## WVS2Se2 [Pm], neutral vanadium-on-tungsten antisite (site 2 of 2), 24-atom cell
r2SCAN+D3(BJ) results
density of states within about 0.4 eV of the Fermi level: 0.278 states/eV per atom
spin polarisation near the Fermi level: -28.83 %
net spin moment of the cell: 4.373 μB
largest spin moment on one atom: 0.994 μB

## Zr6MnIn2 [P-62m], neutral In vacancy, 27-atom cell
DFT-HSE06 results
density of states within about 0.4 eV of the Fermi level: 0.895 states/eV per atom

## Y3Zn2Si4 [C2/m], neutral Zn_Si (next to 1 Si and 2 Zn), 27-atom cell
HISS results
density of states within about 0.4 eV of the Fermi level: 0.280 states/eV per atom

## WMo2CrN4 [P-6m2], neutral V_Mo, 32-atom cell
DFT-PBEsol results
density of states within about 0.4 eV of the Fermi level: 0.508 states/eV per atom